{"compound": "HfO4Ta", "space_group": "No. 14", "method": "DFT-PBE", "volume [Å³/atom]": 12.4}
{"compound": "CoRhRuTa", "space_group": "No. 47", "system": "at p = 5 GPa", "method": "DFT-PBE", "volume [Å³/atom]": 13.7}
{"compound": "CHf2N3Ti6", "space_group": "No. 12", "system": "uniaxially strained by -3% along [100]", "method": "DFT (r2SCAN)", "calculated band gap [eV]": 0.00}
{"compound": "Fe3LaSi2", "space_group": "No. 191", "system": "biaxially strained by +2.4% in the (0001) plane, cell otherwise fixed", "method": "rSCAN", "density of states within about 0.4 eV of the Fermi level [states/eV per atom]": 0.704, "largest spin moment on one atom [μB]": 2.477, "mean in-plane stress, positive in tension [GPa]": 5.323}
{"compound": "O5SnW", "space_group": "No. 5", "method": "PET-OMat-S+D3(BJ) (machine-learned potential)", "bulk modulus [GPa]": 129}
{"compound": "ordered Si0.5Sn0.5", "space_group": "No. 225", "system": "+1.5% biaxial strain parallel to (001)", "method": "WC", "remark": "without LO-TO splitting", "top optical phonon [cm-1]": 208}
{"compound": "ordered Na0.5Li0.5TaO3", "space_group": "No. 65", "method": "SevenNet-l3i5 (machine-learned potential)", "lowest optical phonon at the zone centre (negative if imaginary) [cm⁻¹]": -192.2}
{"compound": "CoFeO8W2", "space_group": "No. 3", "method": "PBE+U", "largest spin moment on one atom [μB]": 3.577}